DFT results

We ran r2SCAN+rVV10 on monolayer WSe2 with an adsorbed Ni_4 cluster (remark: this method missed its lab check; reactions weren't searched for, so a lower one may exist) and found that its energy difference E(surface bonds broken) − E(lowest intact form) is -2.06 eV.
We ran r2SCAN+rVV10//rev-vdW-DF2 on the reaction H2O* + O* → 2 OH* on Si-terminated IrSi(011) (axes b < a < c) (remark: the same calculation in rev-vdW-DF2 missed its lab check) and found that its reaction barrier referenced to the separately adsorbed reactants is 0.16 eV.